First-principles data

1. AgK2F5 (P4/mmm): r2SCAN meta-GGA ρ 3.277 g cm⁻³, average nearest-neighbour interatomic distance 2.251 Å, unit cell dimension a 5.811 Å, lattice parameter c 4.218 Å, average distance from K to its 10 nearest neighbors 2.937 Å
2. ordered Cd0.5Hg0.5Se (P4/mmm), 3/3 superlattice: r2SCAN meta-GGA ρ 8.325 g cm⁻³, average nearest-neighbour interatomic distance 2.836 Å, unit cell dimension a 4.013 Å, lattice parameter c 17.50 Å, average distance from Cd to its 6 nearest neighbors 2.841 Å, average distance from Hg to its 6 nearest neighbors 2.887 Å